## BP (P-6m2)
WC results
remark: doubtful: it includes the strain energy of another functional's geometry
total energy per atom referenced to the zinc-blende (B3) structure: 1260 meV per atom

## NaCl-type ZnS
PW91 results
total energy per atom referenced to the zinc-blende (B3) structure: 234.4 meV per atom